LDA run on KCrF₆ (space group R-3), magnetic ordering: UUD finished: net spin moment = 0.04 μB per atom